Pb2TiTcO6 in Pc, no. 7 by r2SCAN => energy of formation -2.02 eV per atom